DFT results

HSE06 hybrid DFT run on NaNbSe2 (sodium niobium selenide) [P6_3/mmc] finished: calculated E_g^dir = 1.52 eV, calculated band gap in the presence of spin-orbit coupling = 1.00 eV
r2SCAN meta-GGA run on Be1 Cu5 Ge2 Hg2 Te10 [I-4] finished: volume per atom = 27.6 Å^3/atom